DFT results

Al3AuP4 in P3m1
functional: r2SCAN
lowest zone-center optical phonon frequency (negative if imaginary): 50.95 cm⁻¹

BiSr2Br2 in I4/mmm
functional: HSE06
lowest zone-center optical phonon frequency (negative if imaginary): 19.42 cm⁻¹

Mo2V in I4/mmm
functional: HSE06
lowest zone-center optical phonon frequency (negative if imaginary): 204.9 cm⁻¹

MnNiO2 in Cmmm
functional: r2SCAN
remark: doubtful
lowest zone-center optical phonon frequency (negative if imaginary): 138.9 cm⁻¹

Sc2O in P63mc
functional: PBEsol
lowest zone-center optical phonon frequency (negative if imaginary): 38.67 cm⁻¹

InGa2TeSe2 in P3m1, +1.2% biaxial strain in the (0001) plane
functional: r²SCAN+D3(BJ)
lowest zone-center optical phonon frequency (negative if imaginary): 15.18 cm⁻¹

NiPtTi2Ge2 in R3m, +2% strain along the [0001] axis, no transverse cell relaxation
functional: PBEsol
lowest zone-center optical phonon frequency (negative if imaginary): 109.0 cm⁻¹

Ta2GaAlCa2O10 in C2
functional: PBEsol
lowest zone-center optical phonon frequency (negative if imaginary): 34.29 cm⁻¹
average ε∞: 4.107
polarization-averaged long-wavelength refractive index: 2.026

Zn3HgSe3Te in P3m1
functional: PBEsol
lowest zone-center optical phonon frequency (negative if imaginary): 19.47 cm⁻¹

Zn4CdS2Te3 in R3m, under biaxial strain of -1.6% in the (10-10) plane
functional: HSE06
lowest zone-center optical phonon frequency (negative if imaginary): 27.94 cm⁻¹

CsHS in P2_1/m
functional: r2SCAN
lowest zone-center optical phonon frequency (negative if imaginary): 21.76 cm⁻¹
average ε∞: 2.689
polarization-averaged long-wavelength refractive index: 1.640

PbMoF6 in R-3
functional: PBEsol
lowest zone-center optical phonon frequency (negative if imaginary): 59.36 cm⁻¹